| formula | space group | system | method | remark | isotropic part of the ¹¹⁵In hyperfine interaction [MHz] | axial hyperfine parameter b for indium-115 (with A∥ = a + 2b) [MHz] |
|---|---|---|---|---|---|---|
| bixbyite In2O3 | Ia-3 | Zn on In's site next to Zn on In's site, charge -1, spin 1/2, on the In site with 6 O at a mean 2.18 Å and the In site with 6 O at a mean 2.19 Å, about C1 symmetry, nucleus: In with 6 O at 2.13 to 2.25 Å, 2.25 Å from the atom with the most spin | HSE | this charge is never the stable one; the isotropic part lacks core polarization | -91.4 | -0.90 |